DFT results

r²SCAN gives the strontium manganese tin oxide Sr2MnSnO6 (I4/m) (on the lattice of Sr2TiSnO6) a calculated bandgap of 0.97 eV.

HSE gives the indium aluminum selenide In3AlSe6 (R3) (+1.5% biaxial strain in the (0001) plane) a calculated bandgap of 0.34 eV.

rVV10 predicts that Si2STeSe2 (Cm) has a calculated bandgap of 1.06 eV.

DD-r2SCANH gives the francium rubidium titanium chloride FrRbTiCl6 (F-43m) (on the lattice of FrCsTiCl6) a calculated bandgap of 5.38 eV.

WC predicts that the sodium thallium telluride NaTlTe2 (P-4m2) (on the lattice of NaInTe2) (remark: doubtful: the gap is so narrow that the bands may be crossed or inverted) has a calculated bandgap of 0.06 eV.

r²SCAN gives Ni2Ta4S7O5 (Amm2) a calculated bandgap of 0.00 eV.

HSE predicts that CoNi2Cu3Sn6 intermetallic (R-3) has a calculated bandgap of 0.00 eV.

HSE predicts that SnGe2Si5 (P-42m) (+2% uniaxial strain along [001]) has a calculated bandgap of 0.76 eV.

LDA (VWN) gives the cobalt gold phosphide CoAuP (P4/nmm) a calculated bandgap of 0.00 eV.

HISS gives HgP2 (C2/m) a calculated bandgap of 0.00 eV.

HISS gives Ir2CuAl4 (R-3m) (+0.75% shear strain between [1-100] and [11-20]) a calculated bandgap of 0.00 eV.

AM05 predicts that Y3CuSnS7 (P63) has a calculated bandgap of 1.53 eV.

rev-vdW-DF2 gives the cadmium mercury zinc sulfide CdHg2ZnS4 (Cm) a calculated bandgap of 0.20 eV.

HISS predicts that InGa3AsSb3 (P3m1) (on the lattice of InGa3PSb3) has a calculated bandgap of 0.00 eV.

BEEF-vdW gives ScNb2B4 (Immm) a calculated bandgap of 0.00 eV.

HISS predicts that the cadmium zinc sulfide Cd3ZnS4 (Amm2) has a calculated bandgap of 2.73 eV.